First-principles data

At the r²SCAN with a full core hole level, an O atom (neighbours Ga at 1.91 Å (which has 5 O), In at 2.11 Å (5 O), In at 2.15 Å (6 O); 2.41 Å from the defect) at an O vacancy (charge 0; the missing O was bonded to 1 In and 3 Ga; nearest metals Ga at 1.8 Å, Ga at 2.3 Å, Ga at 2.3 Å, In at 2.4 Å and Ga at 3.6 Å) in amorphous InGaZnO4 (1 eV broadening, energy scale calibrated to ZnO's measured peak) (remark: such values missed their lab check; a learned potential made the glass; it may ionize in a larger cell) shows an O K-edge XAS peak position (5th of 5 peaks) of 544.9 eV.